{"formula": "Ba2O6ScTi", "sg": "Fm-3m, no. 225", "xc": "DFT-LDA", "VRH Poisson's ratio": 0.271, "speed of sound (longitudinal, polycrystalline) [km/s]": 6.918, "aggregate shear-wave velocity VS [km/s]": 3.877, "Debye temperature derived from elastic moduli [K]": 546.9}
{"formula": "NaBrF2", "sg": "P63/mmc", "xc": "HSE06 hybrid DFT", "remark": "without LO-TO splitting", "highest phonon wavenumber at q = 0 (without LO–TO splitting) [cm^-1]": 530}
{"formula": "Sb2Sc3Se", "sg": "P-3m1, no. 164", "case": "in the Y3Sb2Se lattice", "xc": "SCAN", "theoretical Eg [eV]": 0.00}
{"formula": "AuCa2Pd3", "sg": "R-3m, no. 166", "xc": "DFT-LDA", "average volume per atom [Å³ per atom]": 18.3}
{"formula": "O8Te2W", "sg": "P-3m1, no. 164", "xc": "HSE06 hybrid DFT", "density of states N(E) averaged over approximately EF ± 0.4 eV [states/eV per atom]": 0.184}
{"formula": "AuPdSi2Sr", "sg": "I-4m2, no. 119", "case": "-1.2% uniaxial strain parallel to [110]", "xc": "r2SCAN meta-GGA", "remark": "without LO-TO splitting", "highest phonon wavenumber at q = 0 (without LO–TO splitting) [cm^-1]": 339}
{"formula": "dimanganese phosphide", "sg": "P4/nmm, no. 129", "xc": "r2SCAN meta-GGA", "remark": "not the ground state; doubtful", "bulk modulus B0 [GPa]": 147}
{"formula": "BrCl2OV", "sg": "C2/m, no. 12", "xc": "HSE06+D3(BJ)", "formation energy from the elements [eV atom⁻¹]": -1.37}
{"formula": "Si5Sn", "sg": "P3m1, no. 156", "case": "biaxial ε∥ = +1.5%, (0001) plane", "xc": "PBEsol on HSE06 bands + SOC", "directionally averaged electron mobility at 300 K [cm²/Vs]": 393.0, "electron mobility μn (avg. in strained plane, T = 300 K) [cm²/Vs]": 471.0, "out-of-plane electron mobility at 300 K under in-plane strain [cm²/Vs]": 236.9, "isotropically averaged hole mobility (T = 300 K) [cm²/Vs]": 1938, "μh (strain-plane average, 300 K) [cm²/Vs]": 2683, "hole mobility μh normal to the plane of strain at 300 K [cm²/Vs]": 448.2}
{"formula": "AlAs6In5", "sg": "P3m1, no. 156", "case": "-2.25% uniaxial strain parallel to [1-100]", "xc": "HSE06 hybrid DFT", "theoretical Eg [eV]": 0.62}
{"formula": "Sc4InN5", "sg": "Immm", "xc": "GGA-PBEsol", "aggregate shear-wave velocity VS [km/s]": 5.183, "Debye temperature derived from elastic moduli [K]": 757.7}
{"formula": "S2Sb2Te", "sg": "R-3m, no. 166", "case": "biaxial ε∥ = +0.75%, (0001) plane", "xc": "rev-vdW-DF2", "theoretical Eg [eV]": 0.61}
{"formula": "FeLaO9Ru2Sr2", "sg": "P-3m1, no. 164", "xc": "r²SCAN+rVV10", "remark": "doubtful: it includes the strain energy of another functional's geometry", "formation energy from the elements [eV atom⁻¹]": -2.35}
{"formula": "MgCu2SiSe4", "sg": "Pmn21", "case": "-2.4% uniaxial strain along [010]", "xc": "r2SCAN meta-GGA", "lowest optical phonon frequency at Γ (imaginary shown as negative) [cm^-1]": 45.45, "mean electronic dielectric constant ε∞": 7.059, "directionally averaged long-wavelength refractive index": 2.657}
{"formula": "Cd4S3Te", "sg": "R3m", "xc": "HISS+SOC", "theoretical Eg [eV]": 0.68}
{"formula": "W2Ti2S7Se", "sg": "P3m1", "case": "+3% biaxial strain in the (0001) plane", "xc": "r²SCAN+D3(BJ)", "a [Å]": 3.352, "c [Å]": 24.38, "density ρ [g/cm^3]": 5.369, "average nearest-neighbor distance ⟨dNN⟩ [Å]": 2.450, "distance from tungsten to the closest atom in its first coordination shell [Å]": 2.449, "d_max from W to its first coordination shell [Å]": 2.450}
{"formula": "magnesium orthogermanate", "sg": "P-3m1, no. 164", "xc": "HLE17", "effective mass of electrons [m_0]": 0.46}
{"formula": "AgAu2Zn", "sg": "P4/mmm, no. 123", "case": "at 12 GPa", "xc": "HSE06 hybrid DFT", "density of states N(E) averaged over approximately EF ± 0.2 eV [states/eV per atom]": 0.242, "Fermi-surface average of vF [10⁵ m/s]": 11.36}
{"formula": "Sc2IrNi3", "sg": "R-3m", "xc": "PET-OMat-S (machine-learned potential)", "lowest optical phonon frequency at Γ (imaginary shown as negative) [cm^-1]": 86.50}
{"formula": "Ge3PtSr", "sg": "I4mm, no. 107", "case": "+1.2% uniaxial strain parallel to [001]", "xc": "r2SCAN meta-GGA", "average transverse strain [%]": -0.436}
{"formula": "Ba2Mn2O8Sr", "sg": "R-3m, no. 166", "case": "biaxial ε∥ = -0.75%, (0001) plane", "xc": "MACE-MPA-0 (machine-learned potential)", "remark": "without LO-TO splitting", "highest phonon wavenumber at q = 0 (without LO–TO splitting) [cm^-1]": 839}
{"formula": "Li3MgPt4Sc4", "sg": "P-1, no. 2", "xc": "DFT-LDA", "density of states N(E) averaged over approximately EF ± 0.4 eV [states/eV per atom]": 0.615}
{"formula": "Mg2NBr", "sg": "R-3m", "xc": "WC", "harmonic average of the effective mass of holes over crystal directions [m_0]": 0.550}
{"formula": "SrCa2SSe2", "sg": "Immm", "case": "-3.6% biaxial strain in the (001) plane", "xc": "QSGW", "theoretical Eg [eV]": 3.81}
{"formula": "GeSbS3", "sg": "R-3", "xc": "optPBE-vdW", "average volume per atom [Å³ per atom]": 25.1}
{"formula": "Al3PtTaTi", "sg": "Amm2, no. 38", "xc": "HSE06 hybrid DFT", "formation energy from the elements [eV atom⁻¹]": -0.64}
{"formula": "In4PAs3", "sg": "Pm", "xc": "PET-OMAD-S (machine-learned potential)", "formation energy from the elements [eV atom⁻¹]": -0.19}
{"formula": "VTa4MoC6", "sg": "P-3m1", "xc": "HISS", "average volume per atom [Å³ per atom]": 10.4}
{"formula": "AsGa5N2P2", "sg": "R3m, no. 160", "xc": "GGA-PBEsol", "remark": "without LO-TO splitting", "highest phonon wavenumber at q = 0 (without LO–TO splitting) [cm^-1]": 612}
{"formula": "VRuPtAu", "sg": "Pmmm", "xc": "r2SCAN meta-GGA", "remark": "doubtful", "average volume per atom [Å³ per atom]": 14.9}
{"formula": "CoPtSi", "sg": "F-43m", "xc": "GGA-PBEsol", "formation energy from the elements [eV atom⁻¹]": -0.57}
{"formula": "ClLaO4Sb2", "sg": "P4/mmm, no. 123", "xc": "r2SCAN meta-GGA", "harmonic average of the effective mass of holes over crystal directions [m_0]": 0.815}